Compound	Theory	Remark	Result
CHC(C)O* + O* → CC(C)O* + OH* on Mo(111)	harmonic transition-state theory on r2SCAN+rVV10//rev-vdW-DF2	the same calculation in rev-vdW-DF2 missed its lab check on barriers	log10(k_f/s⁻¹) at 200 °C, per site at unit coverages -7.1; log10(k_f/s⁻¹) at 300 °C, per site at unit coverages -3.5; log10(k_f/s⁻¹) at 400 °C, per site at unit coverages -1.0; 300 °C reverse rate constant per site at unit coverages, log10(k/s⁻¹) 4.5
H abstraction from adsorbed BHOC(CH3)(CHC(CH3)(O)), giving BOC(CH3)(CHC(CH3)(O))* + H*, on Ru(0001)	harmonic transition-state theory on rev-vdW-DF2	this method missed its lab check on barriers	log10 of the forward rate constant in s⁻¹ at 200 °C 10.1; log10 of the forward rate constant in s⁻¹ at 300 °C 10.6; log10 of the forward rate constant in s⁻¹ at 400 °C 11.0; 300 °C reverse rate constant per site at unit coverages, log10(k/s⁻¹) 10.3